First-principles data

optB88-vdW//rev-vdW-DF2 predicts that H<sub>2</sub>(ads) → 2 H(ads) on Mo(321) with 16.2 preadsorbed Si atoms per nm² (1.11 nm² cell) (remark: the same calculation in rev-vdW-DF2 missed its lab check on clean surfaces' barriers; it binds differently on the clean surface) has a change in transition-state energy from the clean surface, with both energies relative to the gas of 1.01 eV.
rev-vdW-DF2 gives the bond scission CH<sub>3</sub>CH<sub>2</sub>OH(a) → CH<sub>2</sub>CH<sub>2</sub>OH(a) + H(a) on Ru(0001) with an ethylbenzene adlayer of 1.3 molecules/nm² (1.59 nm² cell, PhEt: ethylbenzene) (remark: this method missed its lab check on clean surfaces' barriers; the clean surface's cell may differ in width) a change in transition-state energy from the clean surface, with both energies relative to the gas of 0.37 eV.